DFT results

When a neutral zinc interstitial in SrMg4AgZn2 (space group #166) (32-atom simulation cell, with respect to the elemental phases) is calculated with r²SCAN, the formation energy is -0.5 eV.
When a neutral tungsten antisite on the tantalum site in TaW5Mo2 (space group #55) (32-atom simulation cell, with respect to the elemental phases) is calculated with PBEsol, the formation energy is 0.5 eV.
When a neutral vacancy on the indium sublattice in Sc6ZnIn (space group #123) (32-atom simulation cell, with respect to the elemental phases) is calculated with r²SCAN, the formation energy is 4.1 eV.
We ran HSE06+D3(BJ) on a neutral vacancy on the selenium sublattice (2-fold site) in InGaSe3 (space group #12) (30-atom simulation cell, with respect to the elemental phases) (remark: doubtful: it includes the strain energy of another functional's geometry) and found that its formation energy is 2.6 eV.
We ran r²SCAN on a neutral yttrium antisite on the lithium site in Cs2LiYI6 (space group #225) (40-atom simulation cell, with respect to the elemental phases) and found that its formation energy is 2.0 eV.
We ran LDA on a neutral Tl-on-Te antisite (site 2 of 4) in Tl2SnTe5 (space group Fmmm) (32-atom cell, from the pure elements) (remark: doubtful: it includes the strain energy of another functional's geometry) and found that its formation energy is 0.0 eV.
We ran PBEsol on a neutral vacancy on the carbon sublattice (next to 6 Cr) in Ti2Cr2C3N (space group #166) (32-atom simulation cell, with respect to the elemental phases) (remark: doubtful: the cells may be in different spin or electronic states, so their differences needn't come from the stated change) and found that its formation energy is -1.4 eV.
We ran rVV10 on a neutral I vacancy (site 2 of 2) in MoTlOI4 (space group P1) (28-atom cell, from the pure elements) (remark: not the ground state) and found that its formation energy is 1.9 eV.